First-principles data

Task: estimate the RPBE on r²SCAN+rVV10 geometries result for Nb adatom on a free-standing 1T-HfSe₂ monolayer containing a single top-layer Se vacancy (remark: the same calculation in r2SCAN+rVV10 missed its lab check).
Answer: energy relative to an adatom on the pristine sheet (at its deepest site) -0.35 eV

Task: estimate the r²SCAN+rVV10 result for one bromine atom on suspended monolayer 1H-WS₂ with a single top-side sulfur vacancy (remark: r2SCAN+rVV10 missed the one such barrier measured; bonds of the sheet break open).
Answer: energy relative to an adatom on the pristine sheet (at the transition state for passing through) 7.04 eV

Task: estimate the rev-vdW-DF2 on r²SCAN+rVV10 geometries result for lone gallium atom on a free-standing one-layer 1H-WSe₂ membrane with one vacant Se column (two Se atoms missing) (remark: the same calculation in r2SCAN+rVV10 missed its lab check).
Answer: energy relative to an adatom on the pristine sheet (at its deepest site) -1.15 eV and energy relative to an adatom on the pristine sheet (at the transition state for passing through) 1.36 eV

Q: What does r²SCAN+rVV10 give for an isolated sulfur atom on freestanding graphene with a one-ring, six-atom nanopore whose 6 rim carbons are replaced by oxygen (remark: r2SCAN+rVV10 missed the one such barrier measured)?
A: The energy relative to an adatom on the pristine sheet (at the transition state for passing through) is 0.55 eV.

Q: What does rev-vdW-DF2 on r²SCAN+rVV10 geometries give for one F atom on suspended single-layer 1H-MoS₂ with one upper-face S replaced by O (remark: r2SCAN+rVV10 missed the one such barrier measured; partly strain, at r2SCAN+rVV10's lattice constant)?
A: The energy relative to an adatom on the pristine sheet (at the transition state for passing through) is 3.04 eV.

Task: estimate the RPBE on r²SCAN+rVV10 geometries result for Al adatom on a free-standing 1T-ZrS₂ monolayer containing a single top-layer S vacancy (remark: the same calculation in r2SCAN+rVV10 missed its lab check).
Answer: energy relative to an adatom on the pristine sheet (at its deepest site) 0.05 eV and energy relative to an adatom on the pristine sheet (at the transition state for passing through) 1.87 eV

Q: What does HSE06-D3(BJ) on r²SCAN+rVV10 geometries give for one C atom on free-standing monolayer h-BN with a divacancy (remark: barely checked against measurements)?
A: The energy relative to an adatom on the pristine sheet (at its deepest site) is -8.58 eV.

Q: What does rev-vdW-DF2 on r²SCAN+rVV10 geometries give for one carbon atom on suspended monolayer 1H-WS₂ with a single top-side sulfur vacancy (remark: r2SCAN+rVV10 missed the one such barrier measured; bonds of the sheet break open; partly strain, at r2SCAN+rVV10's lattice constant)?
A: The energy relative to an adatom on the pristine sheet (at the transition state for passing through) is -0.26 eV.